DFT results

compound  space group  system  method  remark  magnetic moment [μB/atom]  measured
VSnS4  P2/m  -1.6% uniaxial strain along [001]  LDA  -  0.10  -
Mg3FeSi2O8  Pmc21  +2.25% uniaxial strain along [010]  PBEsol  -  0.29  -
monoclinic Co₂Ir  C2/c  -0.75% biaxial strain in the (001) plane  PBE  doubtful  1.10  -
monoclinic VTaO₄  P2₁/c  -  LAK  -  0.33  -
tetragonal FeTiLa₂O₆  P4/mmm  -  PBE+U  -  0.42  -
orthorhombic CoFe₃  Pmm2  on the lattice of Ru3Co  PBEsol  -  2.40  unstrained CoFe3 (phase not stated): saturation moment per atom 2.5 μB (approximate peak value of Fe-Co alloys near this composition)
orthorhombic CoKO₂  Cmme  +1% biaxial strain in the (110) plane  PBEsol  -  0.00  -
tetragonal chromium nitride (CrN)  I4/mmm  -2.4% uniaxial strain along [110]  revPBE  -  0.00  -